DFT results

formula & space group & case & functional & net spin moment [μB per atom] \\
\hline
manganese platinum fluoride MnPtF$_{6}$ & R$\bar{3}$, no. 148 & uniaxial [11$\bar{2}$0] strain of +3%, laterally clamped & hybrid DFT (HSE06) & 0.00 \\
titanium cobalt germanide TiCo$_{4}$Ge$_{3}$ & I4/mmm, no. 139 & - & DFT (PBEsol) & 0.34 \\
Ru-Cu-Ag compound RuCu$_{2}$Ag & F$\bar{4}$3m, no. 216 & - & LDA+SOC & 0.29 \\
Mn$_{2}$SrNAs & Cmcm, no. 63 & - & DFT (PBEsol) & 0.00 \\
WCo2 & Immm & - & rev-vdW-DF2 & 0.23 \\
ZrScRu2Co4C2 & I4/mmm & - & PBEsol+SOC & 0.09 \\
BaCoO2 & Cmcm & - & DFT (PBEsol) & 0.25 \\
LuTi2Co3 & P4/mmm & - & DFT (PBEsol) & 0.04 \\